RbLi2SeCl (space group I4mm) by r²SCAN with spin–orbit coupling => magnitude of the valence-band spin splitting 11 meV, spin splitting Δ$_{CB}$ 0.00 meV
Rb3K2InBr6 (space group C2/m) by r²SCAN+rVV10 => volume per atom 38 A^3/atom
Mn$_{2}$SnO$_{4}$ (space group Pbam, No. 55) by r²SCAN+U shifted to the HSE06 gap => refractive index along the a axis at 589 nm 2.06, RI at 589 nm (along b) 2.04, RI at 589 nm (along c) 2.05
Mg$_{3}$Pt$_{4}$Al$_{7}$ (space group C2/m, No. 12) by DFT (r2SCAN) => shortest Pt–Al distance 2.47 Å, shortest Mg–Pt distance 2.81 Å
Au$_{6}$Sn$_{2}$Si (space group P2$_{1}$/c, No. 14) by DFT (r2SCAN) => average QTAIM atomic volume of Au 21.5 Å³, average QTAIM atomic volume of Sn 20.8 Å³, average QTAIM atomic volume of Si 11.2 Å³
V$_{2}$RuN (space group R3m, No. 160) by DFT (r2SCAN) => ε′(633 nm) -7.6, ε$_{2}$ at 633 nm 53
HfZnGa (space group P$\bar{6}$m2, No. 187) by DFT (r2SCAN) => ε′(633 nm) 5.7, ε$_{2}$ at 633 nm 19
Mn$_{6}$Rh$_{5}$Pt (space group Immm, No. 71) by DFT (r2SCAN) => Fermi-level DOS projected onto Mn 3d orbitals (per eV per Mn atom) 0.27, Fermi-level DOS projected onto Rh 4d orbitals (per eV per Rh atom) 0.66, Fermi-level DOS projected onto Pt 5d orbitals (per eV per Pt atom) 0.26
BaAg(SeO$_{3}$)$_{2}$ (space group C2/c, No. 15) by DFT (r2SCAN) => stiffness coefficient c$_{44}$ 29.7 GPa, stiffness coefficient c$_{55}$ 11.4 GPa, stiffness coefficient c$_{66}$ 9.0 GPa, stiffness coefficient c$_{15}$ 1.8 GPa, stiffness coefficient c$_{25}$ 7.7 GPa, stiffness coefficient c$_{35}$ 7.2 GPa
half-Heusler TiNiSi by r²SCAN shifted to the HSE06 gap => α$_{direct}$ at λ = 589 nm 60 per μm, η$_{max}$ of an ideal 0.5 μm thick solar cell (direct transitions only) 12.7 %
NbMnGa (space group Imma, No. 74) by DFT (r2SCAN) => ω$_{p}$ 1.90 eV, root mean square (RMS) electron velocity on the Fermi surface 2.42 ×10⁵ m/s, ρ$_{0λ}$ product 35.7 ×10⁻¹⁶ Ω m², smallest principal plasma frequency 1.55 eV, highest plasma frequency ω$_{p}$ in any direction 2.44 eV, ρλ along the most favorable axis 22.1 ×10⁻¹⁶ Ω m²
Sr$_{7}$Al$_{10}$ (space group R$\bar{3}$m, No. 166) by DFT (r2SCAN) => free-carrier plasma energy without interband screening 2.03 eV, minimum principal-axis bare plasma energy ħω_p,min 1.80 eV, lowest plasmon energy ħω_pl 11.39 eV, −Re(ε)/Im(ε) at a wavelength of 633 nm 0.03, solar absorptivity of the opaque material 44 %, luminous transmittance of a 10 nm thick film 26 %